compound & symmetry & theory & remark & formation enthalpy [eV atom⁻¹] \\
\hline
W2Re2SSe7 & Pm & LDA & doubtful: it includes the strain energy of another functional's geometry & -0.42 \\